Computed values

As on P's site in filled skutterudite CeFe4P12 [Im-3] (in the growth that favours it most) was studied in r²SCAN with HSE06 band edges, where its formation energy with the Fermi level at midgap equals 0.20 eV.

The Cl_O defect in LuBi3O6 [R-3] (site 18f at 0.02 0.17 0.87, in the growth that favours it most) was studied in r²SCAN with HSE06 band edges (remark: further charges may be stable), where its formation energy with the Fermi level at midgap equals 1.43 eV.

Tm on Ba's site in Ba3Al3As5 [R-3c] (site 6a at 0 0 0.25, in the growth that favours it most) was studied in r²SCAN+rVV10 with HSE06 band edges, where its formation energy with the Fermi level at midgap equals 1.34 eV.

The Ag_Sc defect in AgScS2 [P-3m1] (in the growth that favours it most) was studied in r²SCAN with HSE06 band edges (remark: further charges may be stable), where its formation energy with the Fermi level at midgap equals 0.49 eV.

Within r²SCAN with HSE06 band edges, the Al_Mg defect in Mg5Se4S [Immm] (site 2a at 0 0 0, in the growth that favours it most) (remark: further charges may be stable) is found to have a formation energy with the Fermi level at midgap of 0.13 eV.

The Al_B defect in Ba8Al10O5(BO3)12 [P-1] (site 2i at 0.4 0.72 0.65, in the growth that favours it most) was studied in r²SCAN with HSE06 band edges (remark: further charges may be stable), where its formation energy with the Fermi level at midgap equals 0.91 eV.

S vacancy in Zn2SeS [R3m] (in the growth that favours it most) was studied in r²SCAN with HSE06 band edges (remark: further charges may be stable), where its formation energy with the Fermi level at midgap equals 2.11 eV.

Interstitial H in IrSbP [P21/c] (in the growth that favours it most) was studied in r²SCAN with HSE06 band edges, where its formation energy with the Fermi level at midgap equals 1.89 eV.

The Cu_i defect in sulvanite-type Cu3VTe4 (in the growth that favours it most) was studied in r²SCAN+rVV10 with HSE06 band edges, where its formation energy with the Fermi level at midgap equals 0.56 eV.

The Nb_Mo defect in 2H-MoSeS (in the growth that favours it most) was studied in r²SCAN+rVV10 with HSE06 band edges, where its formation energy with the Fermi level at midgap equals -0.23 eV.

The V_Se defect in Ag2In2SeS3 [C2] (in the growth that favours it most) was studied in r²SCAN+rVV10 with HSE06 band edges (remark: further charges may be stable), where its formation energy with the Fermi level at midgap equals 1.75 eV.

Within r²SCAN with HSE06 band edges, interstitial Sr in SrAlF5 [P21/c] (in the growth that favours it most) (remark: further charges may be stable) is found to have a formation energy with the Fermi level at midgap of -0.86 eV.

The Dy_Sr defect in Sr2ZnBiP [P2_1/m] (site 2e at 0.23 0.25 0.97, in the growth that favours it most) was studied in r²SCAN+rVV10 with HSE06 band edges, where its formation energy with the Fermi level at midgap equals 1.21 eV.

Zr on Bi's site in orthorhombic Bi2Se3 [Pnma] (site 4c at 0.01 0.25 0.17, in the growth that favours it most) was studied in r²SCAN+rVV10 with HSE06 band edges, where its formation energy with the Fermi level at midgap equals 0.31 eV.

Within r²SCAN+rVV10 with HSE06 band edges, the Sr_Ag defect in Ag2CdSnS4 [Pc] (site 2a at 0 0.16 0, in the growth that favours it most) is found to have a formation energy with the Fermi level at midgap of 0.80 eV.

Within r²SCAN+rVV10 with HSE06 band edges, the Cu_Ga defect in chalcopyrite CuGaTe2 (in the growth that favours it most) (remark: further charges may be stable) is found to have a formation energy with the Fermi level at midgap of -0.15 eV.